{"compound": "MgO", "system": "sodium atom occupying a magnesium lattice site next to a vacant magnesium site, charge -1, spin 1, about C2v symmetry, nucleus: Mg with 6 O at 2.02 to 2.17 Å, 2.17 Å from the atom with the most spin, mean of 2 alike", "method": "r2SCAN on HSE06 geometries", "magnesium-25 quadrupole coupling constant eQV_zz/h [MHz]": 3.40, "N↑ − N↓ in the atom's Voronoi cell [electrons]": 0.007}